Computed values

Q: What does GAM give for NO₃Sc₄ [Pm3̄m, No. 221]?
A: The cell volume per atom is 12 Å³ per atom.

Q: What does HSE06 give for N₂Se₂Sr₅ [C2/m, No. 12]?
A: The calculated lowest direct bandgap is 1.700 eV and the direction-averaged hole mass m_h (harmonic mean) is 1.647 m_0.

Task: estimate the r2SCAN+SOC result for SrCu2CdSb2 [P-3m1].
Answer: ΔE_f -0.4 eV per atom

Q: What does LDA give for KInP2S7 [C2] (at 2 GPa)?
A: The calculated bandgap energy is 2.0 eV.

Q: What does HSE06 give for GePb₂Te₄Zn [Cmmm, No. 65]?
A: The calculated bandgap energy is 0.0 eV.

Task: estimate the r2SCAN+D3(BJ) result for BiS₆SbSc₂ [Cm, No. 8].
Answer: conduction-band effective mass 0.81 m_0

Task: estimate the PET-OMat-S (machine-learned potential) result for AgAuPd₂Sn₂ [P3m1, No. 156].
Answer: wavenumber of the lowest-lying optical phonon at the Brillouin zone centre (negative if imaginary) 42.84 1/cm

Q: What does vdW-DF-cx give for Nb₂Ni₂Zn₃ [C2/m, No. 12]?
A: The density of states within about 0.2 eV of the Fermi energy is 0.657 states/eV per atom.

Q: What does HSE06 give for rock salt CaO [Fm3̄m, No. 225] (biaxially strained by -3.6% in the (110) plane) (remark: doubtful)?
A: The strain energy is 29.70 meV/atom.

Q: What does PET-MAD-S 1.6 (machine-learned potential) give for Hg₇S₆Te [R3̄m, No. 166]?
A: The cell volume per atom is 22 Å³ per atom.

Task: estimate the HSE06+BSE result for rock salt OSr [Fm3̄m, No. 225] (biaxially strained by +1% in the (110) plane).
Answer: binding energy of the lowest Q = 0 exciton 0.434 eV, excitation energy of the lowest-lying bright excitonic state 4.431 eV and n(589 nm) with excitonic effects 2.071
Experiment gives unstrained OSr (Fm-3m) a refractive index of 1.87 (average index).

Q: What does PBEsol give for BaHf₂O₇Zr [C2, No. 5]?
A: The direction-averaged hole mass m_h (harmonic mean) is 2.105 m_0, the polycrystalline shear modulus in the Voigt-Reuss-Hill approximation is 67.80 GPa, the VRH Young's modulus is 177.3 GPa, the Poisson's ratio (Voigt–Reuss–Hill average) is 0.307 and the isotropic aggregate V_P is 5.503 km s⁻¹.

Task: estimate the HSE12s result for Ir₂MgMn [R3̄m, No. 166].
Answer: density of states within about 0.4 eV of the Fermi energy 0.296 states/eV per atom and maximum local spin moment 4.286 μ_B

Q: What does r2SCAN give for Ca₂O₆RhZn [C2/m, No. 12] (pressurized to 10 GPa) (remark: doubtful: the gap is so narrow that the bands may be crossed or inverted)?
A: The calculated bandgap energy is 0.1 eV.

Task: estimate the PBEsol result for ordered LaAs₀.₅Sb₀.₅ [P4/mmm, No. 123].
Answer: calculated bandgap energy 0.0 eV

Q: What does PBEsol give for Co₂Mn [Fd3̄m, No. 227]?
A: The stiffness matrix element C44 is 94.21 GPa, the maximum local spin moment is 3.349 μ_B, the Poisson's ratio (Voigt–Reuss–Hill average) is 0.330, the isotropic aggregate V_P is 5.760 km s⁻¹, the speed of sound (shear waves, polycrystal) is 2.903 km s⁻¹ and the Debye temperature Θ_D from the average sound velocity is 428.2 K.

Task: estimate the MVS result for N₃W₂Zr₂ [C2/m, No. 12] (uniaxial strain ε = -1.6% along [100]).
Answer: density of states within about 0.2 eV of the Fermi energy 0.239 states/eV per atom

Q: What does PBEsol give for Ni3Ag2Cu2 [C2/m] (on the lattice of Pd3Ag2Cu2)?
A: The isotropic aggregate V_P is 3.606 km s⁻¹, the speed of sound (shear waves, polycrystal) is 1.839 km s⁻¹ and the Debye temperature Θ_D from the average sound velocity is 253.0 K.

Q: What does LDA give for Ba2Se3 [P-1]?
A: The cell volume per atom is 32 Å³ per atom.

Task: estimate the OFR2 result for Ni₂YZn [Pmma, No. 51] (+1.2% shear deformation between [100] and [001]).
Answer: density of states within about 0.2 eV of the Fermi energy 0.704 states/eV per atom

Task: estimate the HSE06 result for BiNi₃Sn₂ [Cmcm, No. 63].
Answer: density of states within about 0.4 eV of the Fermi energy 0.355 states/eV per atom

Q: What does rev-vdW-DF2 give for CsAgCdTe2 [I-4m2]?
A: The median of the energy distribution of optical transitions is 3.981 eV.

Task: estimate the RPA@PBEsol result for AuCo₄Ta [F4̄3m, No. 216] (FM spin arrangement) (remark: doubtful: it includes the strain energy of another functional's geometry).
Answer: ΔE_f 0.0 eV per atom

Q: What does r2SCAN+D3(BJ)-ATM give for O₃Sn₂Te₂Zn₃ [P1, No. 1]?
A: The ΔE_f is -0.9 eV per atom.